First-principles data

* oxygen-vacancy–hydrogen complex near the interface of an amorphous Al2O3 film on amorphous SiO2, z = 0.6 Å into amorphous Al2O3, with z = 0 at interface 1: HSE06 (remark: one site in one model; the passivant doesn't stay bonded at the defect; its depth differs with its charge; this method missed its lab check) a_iso (29Si, atom with the most spin, q = +2) -1066.9 MHz
* silicon dangling bond with two N neighbors and one O neighbor, near the interface between Si(001) and Si2N2O, z = 3.4 Å into amorphous Si2N2O, with z = 0 at interface 2: HSE06 (remark: one site in one model; this method missed its lab check) a_iso (29Si, atom with the most spin, q = 0) -1077.4 MHz
* O vacancy with added H near the interface of HfO2/SiO2 on Si0.75Ge0.25(001) strained to Si, on the amorphous SiO2 side, 0.1 Å from interface 1 between SiO2 and the top (001) face of Si0.75Ge0.25: HSE06 (remark: one site in one model; this method missed its lab check) a_iso (29Si, atom with the most spin, q = 0) -407.4 MHz
* interstitial H near the interface of SiO2 with the ±c faces of 4H-SiC, 1.6 Å into the amorphous SiO2 from interface 1, the Si face, (0001), of 4H-SiC against SiO2, bonded to 1 O at charge +1, bonded to 1 Si at charge -1: HSE06 (remark: one site in one model; the H stays a proton, with its electrons on the stack's own atoms; this method missed its lab check) a_iso (29Si, atom with the most spin, q = 0) -31.5 MHz
* O-vacancy defect near the Hf0.5Zr0.5O2(100) (orthorhombic)/SiO2 (amorphous) interface, site in the amorphous SiO2 film, 3.0 Å off interface 1, CN = 2 (Si): HSE06 (remark: one site in one model; this method missed its lab check) a_iso (29Si, atom with the most spin, q = +1) -1164.7 MHz
* interstitial H near the interface of SiO2 on Si(001) (model 3), 8.3 Å into the Si from interface 1, bonded to 2 Si at charge +1, bonded to 1 Si at charge -1: HSE06 (remark: one site in one model; this method missed its lab check) a_iso (29Si, atom with the most spin, q = 0) -132.7 MHz
* O vacancy near the interface of amorphous SiO2 on monolayer MoS2, site in the amorphous SiO2 film, 2.7 Å off interface 1, CN = 2 (Si): HSE06+D3(BJ) (remark: one site in one model; this method missed its lab check) a_iso (29Si, atom with the most spin, q = +1) -1283.8 MHz
* Si vacancy (V_Si) near the interface of a coherent Si0.75Ge0.25 film on Si(001), 0.7 Å deep in Si0.75Ge0.25 from interface 1, site coordinated by 1 Ge and 3 Si: HSE06 (remark: one site in one model; this method missed its lab check) a_iso (29Si, atom with the most spin, q = -1) -390.4 MHz
* a Si dangling bond (backed by three Si) with N in place of the Si near the interface of HfO2 on Si(001), 0.7 Å into the Si from interface 2, the lower (001) face of Si against HfO2: HSE06 (remark: one site in one model; its depth differs with its charge; this method missed its lab check) a_iso (29Si, atom with the most spin, q = -1) -230.0 MHz
* H interstitial near the interfaces of HfO2 on SiO2 on Si(001), d = 6.5 Å into Si from interface 1, upper SiO2/Si(001) face, 2-fold Si coordination for q = +1, 1-fold for q = -1: HSE06 (remark: one site in one model; this method missed its lab check) a_iso (29Si, atom with the most spin, q = 0) -123.3 MHz
* silicon vacancy (V_Si) in the vicinity of the Si(001)-Si4O5N2 interface, site with 4 bonded Si neighbours, 1.8 Å into Si from interface 2: HSE06 (remark: one site in one model; this method missed its lab check) a_iso (29Si, atom with the most spin, q = -1) -402.5 MHz
* O vacancy near the Al2O3/4H-SiC(0001) interface, 0.8 Å into the amorphous Al2O3 from interface 1, the Si face, (0001), of 4H-SiC against Al2O3, at a site bonded to 1 Al + 1 Si: HSE06 (remark: one site in one model; this method missed its lab check) a_iso (29Si, atom with the most spin, q = +1) -325.4 MHz